Computed values

monoclinic SnGeAs4Te8 (C2/m) was studied in r²SCAN+rVV10, where its ΔE_mix vs. R-3m GeAs2Te4 and R-3m SnAs2Te4 equals 3.831 meV atom⁻¹.